DFT results

When HfMo5V4 [P4/mmm, tetragonal] is calculated with r2SCAN meta-GGA, the width of the photon-energy range with hyperbolic dispersion is 0.00 eV and the mean interband ε″ (800–2500 nm) is 44.
When Péligot's salt (ClCrKO3) is calculated with r2SCAN meta-GGA, the stiffness coefficient c46 is 3.1 GPa.